Compound & Symmetry & Theory & Remark & Energy relative to the composition-weighted average of MgTe and NiTe in their P63/mmc forms [meV per atom] \\
\hline
magnesium nickel telluride MgNi$_{5}$Te$_{6}$ & P-31m, trigonal & MACE-MPA-0 (machine-learned potential) & doubtful: the cell and its end members may not have kept one structure & 97.05 \\
magnesium nickel telluride Mg$_{2}$NiTe$_{3}$ & P6$_{3}$22, hexagonal & DFT (PBEsol) & not the ground state; doubtful: the cell and its end members may not have kept one structure & 200.8 \\